DFT results

Task: estimate the r2SCAN meta-GGA result for Mg3BiPAs2 (P-6m2) (at 2 GPa).
Answer: lowest zone-center optical phonon frequency (negative if imaginary) -26.70 cm^-1